Computed values

Formula, System, Method, Remark, Result
"Ge(110), with one H on each top Ge atom", "etch step Br2(g) → Br (on a further Ge) + Br (on the site's own Ge), with the surface's Ge-Ge and Ge-Ge parted, and Ge-H formed (the first reaction of Br2 near the Ge-Ge chain bond of (*Ge)(*GeH)2GeH), 1.36 nm² cell", rev-vdW-DF2//r2SCAN+rVV10, not checked against measurements, adsorption energy before reaction (negative if bound) -0.41 eV; reaction energy (from the separated reactants to the product) -0.92 eV
α-cristobalite SiO2(101) with 4.9 single silanols per nm², "reaction O-Sb(OEt)2* + Sb(SiMe3)3 → O-Sb(OEt)(Sb(SiMe3)2)* + SiMe3(OEt) (ligand swap with a co-reactant; following O-H* + Sb(OEt)3 → O-Sb(OEt)2* + EtOH; the grafted Sb is bonded to one O of the surface), 1.63 nm² cell", rev-vdW-DF2//r2SCAN+rVV10, not checked against measurements, "adsorption energy before reaction (negative if bound) -0.78 eV; reaction energy (from the separated reactants to the separated products) -0.67 eV; reaction energy (from the separated reactants to the separated products, at the best site found) -1.00 eV; reaction energy (from the separated reactants to the adsorbed products, before desorption) -0.50 eV"
Br-terminated Si(100)-(2×1) (one Br per dimer atom), "etch step (*Si)2(*SiBr)SiBr + NH3(g) → (*Si)2(*SiBr)Si(NH2) + HBr(g) (NH3 replacing Br), 1.18 nm² cell", HSE06-D3(BJ)//r2SCAN+rVV10 with a ωB97M-V cluster correction, not checked against measurements, "adsorption energy before reaction (negative if bound) -0.17 eV; reaction energy (from the separated reactants to the separated products) 0.43 eV; reaction energy (from the separated reactants to the adsorbed products, before desorption) 0.28 eV; desorption energy of the gaseous product 0.15 eV"
"hydroxylated α-Al2O3 substrate, (0001) face, bridging OH site density 15.3 nm⁻²", "reaction O-H* + Mn(EtCp)2 → O-Mn(EtCp)* + EtCpH (first ligand exchange), 1.37 nm² cell", RPBE//r2SCAN+rVV10, not checked against measurements; the gas's spin state is unsure, "adsorption energy before reaction (negative if bound) 0.85 eV; reaction energy (from the separated reactants to the separated products) -0.06 eV; reaction energy (from the separated reactants to the separated products, at the best site found) 0.04 eV; reaction energy (from the separated reactants to the adsorbed products, before desorption) 0.26 eV"